Calculated properties

Antimony at the bismuth position in SrBiNO5 (P1) (substitution level 1/4) was studied in HSE06, where its a-axis lattice constant equals 5.651 Å, its cell parameter along the b axis equals 5.822 Å, its lattice parameter c equals 7.865 Å, its mean dopant-site bond length (CN = 4) equals 2.078 Å and its lattice volume change on a per-atom basis equals -0.953 %.
Within r²SCAN+rVV10, a neutral vacant iridium site (site 3 of 3) in W2Mo2Ir3Pt (Pmm2) (32-atom cell, μi = μi(pure element)) is found to have a defect formation enthalpy ΔHf of 3.84 eV.
Strontium at the potassium position (site 1 of 2) in ordered KTa0.75Nb0.25O3 (R-3m) (substitution level 1/8) was studied in r2SCAN, where its a-axis lattice constant equals 5.653 Å, its lattice parameter c equals 27.70 Å, its mean dopant-site bond length (CN = 12) equals 2.797 Å and its lattice volume change on a per-atom basis equals 0.453 %.
Ag substituting for Nb (5-fold site) in γ-Nb4N3 (I4/mmm) (1 in 20) was studied in PET-MAD-S 1.6 (machine-learned potential), where its substitutional energy equals 2.94 eV.
Ir4Rh4Ni (I4/mmm) was studied in PBEsol (remark: without LO-TO splitting), where its highest optical phonon frequency at Γ equals 227 cm-1.
ordered RbMo0.5W0.5Cl6 (R-3m) was studied in SevenNet-0 (machine-learned potential) (remark: doubtful: it relaxed to a cell whose proportions differ from the given one's by over 8%), where its formation energy per atom equals -1.27 eV per atom.
A film, in (100) orientation, of ZrMnPt2 (≈8 Å thick, Mn → Co substitution at the outermost Mn sites) was studied in r2SCAN (remark: doubtful: the cell isn't fully relaxed), where its work function φ equals 4.35 eV.
Co2PtRh12 (I4/m) was studied in HSE06, where its density of electronic states g(E) within roughly 0.4 eV on either side of the Fermi level equals 0.770 states/eV per atom, its spin polarisation near the Fermi level equals 5.11 %, its largest local magnetic moment (spin contribution) equals 2.540 Bohr magnetons and its PtRh4–CoRh4 mixing energy (I4/m endmembers as reference) equals -6.963 meV/atom.
CaPtPdGa2 (P4/nmm) was studied in PBEsol, where its formation energy per atom equals -0.83 eV per atom.
Within PBEsol, arsenic at the lead position (5-fold site) in ordered Cs0.75Na0.25Pb (P21/m) (substitution level 1/16) is found to have a calculated E_gap (HOMO-LUMO) of 0.000 eV.
Within PBEsol, a neutral vacant sodium site in NaSrAs (F-43m) (24-atom cell, μi = μi(pure element)) is found to have a defect formation enthalpy ΔHf of 2.04 eV.
Within SevenNet-l3i5 (machine-learned potential), copper at the zinc position in ZnIn3AsTe4 (P1) (substitution level 1/4) is found to have a substitutional energy of 0.83 eV.